Simulation summary

formula  space group  system  functional  remark  E_f [eV/atom]
α-SnSe  -  freestanding sheet, 1L  r²SCAN+rVV10  doubtful: it includes the strain energy of another functional's geometry  -0.32
PbHf2Si3N8  Pm, No. 6  -  DFT-PBEsol  doubtful: it includes the strain energy of another functional's geometry  -0.97
Al3Ga4InSb6As2  Pm, No. 6  -  PET-OMat-S (machine-learned potential)  -  -0.18
WNbSe4  C2/m, No. 12  freestanding sheet, 1L  rev-vdW-DF2  -  -0.62
Sn2PbSi  P21/m  -  DFT (LDA)  doubtful: it includes the strain energy of another functional's geometry  0.19
CrNbSe4  P2/m  -  DFT-PBE  doubtful: it includes the strain energy of another functional's geometry  -0.67
WK2Br5Cl  I4mm, No. 107  -  DFT (r2SCAN)  -  -1.31
Pt2SnS6  C2/m, No. 12  freestanding sheet, 1L  rev-vdW-DF2  -  -0.43
Hf3GeO8  C2/m, No. 12  -  MACE-MPA-0+D3(BJ) (machine-learned potential)  -  -3.24
TiZrSrBaO6  F-43m, No. 216  -  DFT (LDA)  -  -3.58
CdRh2Ge3  Fmm2, No. 42  -  DFT-PBE  -  -0.23
PtNiGeSi  P4mm  -  DFT (LDA)  doubtful: it includes the strain energy of another functional's geometry  -0.39